When a Zn-on-Ag substitution (Zn_Ag) (3-fold site) in Ca2RuAg3O6 (space group C2/m) (sublattice concentration 1/9) is calculated with GAM (remark: not the ground state; doubtful: it includes the strain energy of another functional's geometry), the substitutional energy is -0.96 eV.

When a P-on-O substitution (P_O) (next to 2 Ru) in Ca2Ru2O7 (space group I41/amd) (sublattice concentration 1/28) is calculated with DFT-PBEsol, the substitutional energy is 4.27 eV.

When a Se-on-Te substitution (Se_Te) (site 2 of 5) in ordered PtS0.75Te1.25 (space group P3m1) (sublattice concentration 1/20) is calculated with r2SCAN+rVV10, the substitutional energy is -0.06 eV.

When a Hf-on-vanadium substitution (Hf_V) in B2 VRu (sublattice concentration 1/16) is calculated with PET-OMat-S (machine-learned potential), the substitutional energy is -0.58 eV.

When a Se-on-As substitution (Se_As) in Ga6N2P3As (space group P3m1) (sublattice concentration 1/4) is calculated with DFT-PBEsol (remark: doubtful), the substitutional energy is -0.14 eV.

When Pd substituting for Pt in Zr4PtGa3 (space group Pmm2) (1 in 4) is calculated with r2SCAN+SOC (remark: doubtful: it includes the strain energy of another functional's geometry), the substitutional energy is 1.07 eV.

We ran r2SCAN+SOC on a Bi-on-Si substitution (Bi_Si) (site 3 of 3) in pentaniobium trisilicide (space group Fmmm) (sublattice concentration 1/12) (remark: doubtful: it includes the strain energy of another functional's geometry) and found that its substitutional energy is 4.50 eV.

When a Ge-on-Al substitution (Ge_Al) in L10 titanium aluminide (sublattice concentration 1/16) is calculated with DFT-r2SCAN, the substitutional energy is -0.30 eV.

We ran r2SCAN+D3(BJ) on a Br-on-Se substitution (Br_Se) (site 1 of 9) in ordered HfSe1.8Te0.2 (space group P3m1) (sublattice concentration 1/27) and found that its substitutional energy is 0.01 eV.

We ran DFT-PBEsol on a Ge-on-Sn substitution (Ge_Sn) (site 2 of 2) in MgSn4Se5 (space group C2/m) (sublattice concentration 1/12) and found that its substitutional energy is 0.50 eV.

We ran PET-OMat-S (machine-learned potential) on a Cd-on-Pd substitution (Cd_Pd) in MgPd3Au3 (space group P63/m) (sublattice concentration 1/12) and found that its substitutional energy is -0.15 eV.

We ran DFT-PBEsol on a Ta-on-Hf substitution (Ta_Hf) in Ba2HfSe4 (space group P21/m) (sublattice concentration 1/4) and found that its substitutional energy is 2.28 eV.

We ran DFT-r2SCAN on a Cl-on-Se substitution (Cl_Se) (site 3 of 4) in MgCd5Se4Te2 (space group P3m1) (sublattice concentration 1/12) and found that its substitutional energy is 0.68 eV.

When Ba substituting for Ca in CaSnO3 (space group R-3) (1 in 6) is calculated with r2SCAN-L (remark: doubtful: it includes the strain energy of another functional's geometry), the substitutional energy is 0.88 eV.

When a Cu-on-Au substitution (Cu_Au) in Pd5AuIn4 (space group P4/mmm) (sublattice concentration 1/4) is calculated with GAM (remark: doubtful: it includes the strain energy of another functional's geometry), the substitutional energy is 0.18 eV.

We ran DFT-HSE06 on Al substituting for Ge in BeHgGeSe4 (space group I-4) (1 in 5) (remark: doubtful: it includes the strain energy of another functional's geometry) and found that its substitutional energy is -0.28 eV.

When Mo substituting for Pt in L12 PtNi3 (space group Pm-3m) (1 in 8) is calculated with PET-OMat-S (machine-learned potential), the substitutional energy is 0.15 eV.

When Ga substituting for Pt in Pt2Al3 (space group P-3m1) (1 in 18) is calculated with DFT-r2SCAN (remark: doubtful), the substitutional energy is 2.76 eV.

When a S-on-N substitution (S_N) (site 2 of 4) in HfZr4CN4 (space group I4mm) (sublattice concentration 1/20) is calculated with SevenNet-0 (machine-learned potential), the substitutional energy is 1.51 eV.

We ran DFT-PBEsol on a Zn-on-Al substitution (Zn_Al) (next to 6 Al, 4 Fe and 4 Ni) in Fe2NiAl3 (space group P4/mmm) (sublattice concentration 1/12) and found that its substitutional energy is 1.06 eV.

When W substituting for Al in Ti3AlC (space group R-3m) (1 in 7) is calculated with DFT-PBEsol, the substitutional energy is 1.86 eV.

When a Cd-on-Sb substitution (Cd_Sb) in Sr2Pd4P3Sb (space group P-4m2) (sublattice concentration 1/4) is calculated with WC (remark: doubtful: it includes the strain energy of another functional's geometry), the substitutional energy is 0.32 eV.

We ran DFT-HSE06 on Ga substituting for V in Ta2VO6 (space group P42/mnm) (1 in 4) (remark: not the ground state; doubtful: it includes the strain energy of another functional's geometry) and found that its substitutional energy is 3.62 eV.

When a Mn-on-Ni substitution (Mn_Ni) in PtNiCuAl (space group Pmmm) (sublattice concentration 1/8) is calculated with DFT-r2SCAN, the substitutional energy is 0.15 eV.

We ran BEEF-vdW on a Sr-on-Nb substitution (Sr_Nb) in M-yttrium niobate (sublattice concentration 1/4) (remark: doubtful: it includes the strain energy of another functional's geometry) and found that its substitutional energy is 7.33 eV.

When Sb substituting for Pd (9-fold site) in Pd3S (space group Cmcm) (1 in 24) is calculated with DFT-PBEsol, the substitutional energy is 0.57 eV.

We ran PET-OMat-S (machine-learned potential) on Na substituting for Zn in chalcopyrite ZnSiP2 (space group I-42d) (1 in 8) and found that its substitutional energy is 1.63 eV.

When an Al-on-Mg substitution (Al_Mg) in MgCd2Hg2S5 (space group I-4m2) (sublattice concentration 1/5) is calculated with r2SCAN+SOC (remark: doubtful: it includes the strain energy of another functional's geometry), the substitutional energy is 1.15 eV.

When Ni substituting for Cu in Hf4Ir3Cu (space group Pmm2) (1 in 4) is calculated with r2SCAN+rVV10 (remark: doubtful: it includes the strain energy of another functional's geometry), the substitutional energy is -0.54 eV.

When a Nb-on-Sn substitution (Nb_Sn) in SnSi2Ge3 (space group P21) (sublattice concentration 1/4) is calculated with MS-PBEl (remark: doubtful: it includes the strain energy of another functional's geometry), the substitutional energy is 2.59 eV.

When a S-on-N substitution (S_N) in ZnHfN2 (space group I-42d) (sublattice concentration 1/16) is calculated with DFT-r2SCAN (remark: doubtful), the substitutional energy is 1.35 eV.

When Se substituting for As (next to 4 In) in In3AlP3As (space group R3m) (1 in 6) is calculated with r2SCAN+D3(BJ), the substitutional energy is 0.46 eV.